| formula | space group | case | method | result |
|---|---|---|---|---|
| 2H-molybdenum(IV) selenide | P6_3/mmc | - | r²SCAN+rVV10 | lattice thermal conductivity in r2SCAN with dispersion forces at 300 K in the best direction 49.1 W/(m K) |
| INdPt | P-3m1 | temperature: 300 | r²SCAN+rVV10 | lattice thermal conductivity in r2SCAN with dispersion forces at 300 K in the best direction 1.7 W/(m K); mean lattice thermal conductivity with one isotope of each element at 300 K by the Boltzmann equation in r2SCAN 1.30 W/(m K); share of the heat-carrying phonons' scattering that is by four-phonon collisions at 300 K by the Boltzmann equation in r2SCAN 9.0 %; free path beyond which half of the heat is carried at 300 K by the Boltzmann equation in r2SCAN 12.0 nm; lattice thermal conductivity along a at 300 K by the Boltzmann equation in r2SCAN 1.70 W/(m K); lattice thermal conductivity along b at 300 K by the Boltzmann equation in r2SCAN 1.70 W/(m K) |
| Ge2Te3 | R-3 | temperature: 300 | r²SCAN+rVV10 | lattice thermal conductivity in r2SCAN with dispersion forces at 300 K in the best direction 0.60 W/(m K); mean lattice thermal conductivity with one isotope of each element at 300 K by the Boltzmann equation in r2SCAN 0.51 W/(m K); share of the heat-carrying phonons' scattering that is by four-phonon collisions at 300 K by the Boltzmann equation in r2SCAN 19.0 %; free path beyond which half of the heat is carried at 300 K by the Boltzmann equation in r2SCAN 3.5 nm |
| orpiment (diarsenic trisulfide) | - | - | r²SCAN+rVV10 | lattice thermal conductivity in r2SCAN with dispersion forces at 300 K in the best direction 6.3 W/(m K) |
| As3Ge2Si | C2/m | - | r²SCAN+D4 | lattice thermal conductivity in r2SCAN with dispersion forces at 300 K in the best direction 37.6 W/(m K) |
| InS3Sc | Cmc2_1 | - | r²SCAN+rVV10 | lattice thermal conductivity in r2SCAN with dispersion forces at 300 K in the best direction 8.4 W/(m K) |